Calculations on the reaction C5HF6O2* + H2 → Hhfac + H* at a full inhibitor layer of hexafluoroacetylacetone (enol) (bound by Hhfac → C5HO2F6* + ½ H2; 2.5 per nm²) on pristine Ru(0001) (supercell area 1.57 nm², p_gas = 10 Pa) with transition-state theory on rev-vdW-DF2//r2SCAN+rVV10 (remark: r2SCAN+rVV10 missed its lab check on layers' densities and losses; the adsorbed molecule has a nearly broken bond; with estimated vibrations) yield a log10 of the forward rate constant from the adsorbed state (s⁻¹) at 250 °C of 8.4. Calculations on the reaction benzotriazole → C6H4N3* + H* (by N-H scission, opening one of the surface's Si-N bonds) on amorphous Si3N4 surface with 4.3 NH2 nm⁻² and 4.3 NH nm⁻² (supercell area 1.16 nm², p_gas = 10 Pa) with transition-state theory on rev-vdW-DF2//r2SCAN+rVV10 (remark: this method missed its lab check on sticking probabilities; its edge-sharing tetrahedra may be unusually reactive; one patch of a glass that a learned potential made; the slab has a lower form; with estimated vibrations) yield a log10 of the forward rate constant from the adsorbed state (s⁻¹) at 250 °C of 9.0. Calculations on the reaction AlEt3 → AlEt2* + Et* (AlEt3 = triethylaluminium) at a full inhibitor layer of aniline (bound by aniline → C6H6N* + ½ H2; 2.6 per nm²) on pristine Mo(110) (supercell area 1.54 nm², p_gas = 10 Pa) with transition-state theory on rev-vdW-DF2//r2SCAN+rVV10 (remark: not checked against measurements; an upper limit; from a constrained structure, not a true saddle; the inhibitors move aside, over an unknown barrier; the true top may be higher; with estimated vibrations) yield a log10 of the forward rate constant from the adsorbed state (s⁻¹) at 250 °C of -15.9. With transition-state theory on ωB97M-V//r2SCAN+rVV10, we obtain for the reaction PhPO3H2 → C6H6O3P* + H* (by O-H scission; PhPO3H2 = phenylphosphonic acid) on amorphous Al2O3 with 7.2 OH per nm² (1.11 nm² cell, gas at 10 Pa) (remark: r2SCAN+rVV10 missed its lab check on sticking probabilities; a lower path may exist; includes a surface proton's move; one patch of a glass that a learned potential made; other bonds change too; the slab has a lower form; with estimated vibrations) a log10 of the forward rate constant from the adsorbed state (s⁻¹) at 250 °C of 6.0. Calculations on the reaction O-H* + Ru(tmm)(CO)3 → O-Ru(CO)3(tmm·H)* (Ru(tmm)(CO)3 = tricarbonyl(trimethylenemethane)ruthenium) at a full inhibitor layer of (dimethylamino)dimethyl(3,3,3-trifluoropropyl)silane (bound by SiMe2(C2H4CF3)(NMe2) + H* → SiC5H10F3* + C2H7N; 0.7 per nm²) on methylated amorphous SiO2 (a model of SiOCH), with 2.8 Si-CH3 and 1.4 OH per nm² (1.45 nm² cell, gas at 10 Pa) with transition-state theory on HSE06-D3(BJ)//r2SCAN+rVV10 (remark: not checked against measurements; an unconfirmed saddle; one patch of a glass that a learned potential made; the slab may have a lower form; with estimated vibrations) yield a log10 of the forward rate constant from the adsorbed state (s⁻¹) at 250 °C of -8.3. Calculations on the reaction BuCCH → C6H9* + H* (by C-H scission; BuCCH = 1-hexyne) on amorphous HfO2 with 6.7×10¹⁴ OH/cm² (supercell area 1.19 nm², p_gas = 10 Pa) with transition-state theory on HSE06-D3(BJ)//r2SCAN+rVV10 (remark: r2SCAN+rVV10 missed its lab check on sticking probabilities; one patch of a glass that a learned potential made; with estimated vibrations) yield a log10 of the forward rate constant from the adsorbed state (s⁻¹) at 250 °C of 0.0. Calculations on the reaction [C5H7O2]* + MoO2Cl2 → Cl* + [C5H7O2]MoO2Cl* at a full inhibitor layer of acetylacetone (enol) (bound by Hacac + OH* → C5H7O2* + H2O; 3.0 per nm²) on hydroxylated m-ZrO2(-111) surface (4.5 bridging OH/nm²) (supercell area 1.33 nm², p_gas = 10 Pa) with transition-state theory on ωB97M-V//r2SCAN+rVV10 (remark: not checked against measurements; an unconfirmed saddle; with estimated vibrations) yield a log10 of the forward rate constant from the adsorbed state (s⁻¹) at 400 °C of 4.5. With transition-state theory on ωB97M-V//r2SCAN+rVV10, we obtain for the reaction HfI4 → HfI3* + I* on amorphous TiO2 with 4.1×10¹⁴ OH/cm² (supercell area 1.46 nm², p_gas = 10 Pa) (remark: r2SCAN+rVV10 missed its lab check on sticking probabilities; one patch of a glass that a learned potential made; with estimated vibrations) a log10 of the forward rate constant from the adsorbed state (s⁻¹) at 250 °C of 3.5. With transition-state theory on optB88-vdW//r2SCAN+rVV10, we obtain for the reaction Ru(PhEt)(Et-chd) → Ru(PhEt)* + Et-chd* (Ru(PhEt)(Et-chd) = (1-ethyl-1,4-cyclohexadiene)(ethylbenzene)ruthenium) at a full inhibitor layer of ethanol (bound by EtOH → C2H5O* + ½ H2; 6.7 per nm²), less one molecule per cell, on clean TiN(100) surface (supercell area 1.78 nm², p_gas = 10 Pa) (remark: not checked against measurements; from a constrained structure, not a true saddle; its electronic state is in doubt; with estimated vibrations) a log10 of the forward rate constant from the adsorbed state (s⁻¹) at 250 °C of -38.8. With transition-state theory on optB88-vdW//r2SCAN+rVV10, we obtain for the reaction [C5H14NSi]* + HfCp2Cl2 → Cl* + [C5H14NSi]Hf(C5H5)2Cl* (HfCp2Cl2 = dichlorobis(cyclopentadienyl)hafnium) at a full inhibitor layer of (dimethylamino)trimethylsilane (bound by SiMe3(NMe2) → SiC5H14N* + ½ H2; 2.0 per nm²) on pristine W(110) (supercell area 1.48 nm², p_gas = 10 Pa) (remark: not checked against measurements; the top may be a constrained point on the way into the layer; with estimated vibrations) a log10 of the forward rate constant from the adsorbed state (s⁻¹) at 250 °C of 1.2. With transition-state theory on HSE06-D3(BJ)//r2SCAN+rVV10, we obtain for the reaction MoOCl4 → MoOCl3* + Cl* on amorphous WO3 slab with a surface OH density of 4.1 per nm², modeling the native oxide on tungsten (supercell area 1.46 nm², p_gas = 10 Pa) (remark: r2SCAN+rVV10 missed its lab check on sticking probabilities; one patch of a glass that a learned potential made; with estimated vibrations) a log10 of the forward rate constant from the adsorbed state (s⁻¹) at 250 °C of 4.9. With transition-state theory on optB88-vdW//r2SCAN+rVV10, we obtain for the reaction Ru(tmm)(CO)2* + H2 → Ru(tmm)(CO)(H2)* + CO on AlN(0001), with NH2 on three in four of the top Al atoms and NH3 on the rest, carrying the product of Ru(tmm)(CO)3 → Ru(tmm)(CO)2* + CO (supercell area 1.00 nm², p_gas = 10 Pa) (remark: not checked against measurements; the adsorbed and transition states count from slightly different forms of the surface; the polar slab has an unscreened field; the precursor's own reaction is doubtful; the reference surface relaxed to a lower form; with estimated vibrations) a log10 of the forward rate constant from the adsorbed state (s⁻¹) at 250 °C of -9.1. Calculations on the reaction HfCp(NMe2)3 → Hf(C5H5)(NMe2)2* + NMe2* (HfCp(NMe2)3 = (cyclopentadienyl)tris(dimethylamido)hafnium) at a full inhibitor layer of benzenethiol (bound by PhSH → C6H5S* + ½ H2; 5.4 per nm²), less one molecule per cell, on pristine Cu(111) (supercell area 1.48 nm², p_gas = 10 Pa) with transition-state theory on rev-vdW-DF2//r2SCAN+rVV10 (remark: not checked against measurements; a surface atom is drawn up, over an unknown barrier; from a constrained structure, not a true saddle; the inhibitors move aside, over an unknown barrier; with estimated vibrations) yield a log10 of the forward rate constant from the adsorbed state (s⁻¹) at 250 °C of -24.9. Calculations on the reaction O-[C5H13O2Si]* + HfCl4 → O-HfCl3* + [C5H13O2Si]Cl at a full inhibitor layer of trimethoxy(propyl)silane (bound by Si(nPr)(OMe)3 + H* → SiC5H13O2* + CH4O; 1.6 per nm²) on amorphous Ta2O5 with 4.7×10¹⁴ OH/cm² (supercell area 1.27 nm², p_gas = 10 Pa) with transition-state theory on rev-vdW-DF2//r2SCAN+rVV10 (remark: not checked against measurements; one patch of a glass that a learned potential made; the slab has a lower form; with estimated vibrations) yield a log10 of the forward rate constant from the adsorbed state (s⁻¹) at 250 °C of -5.9.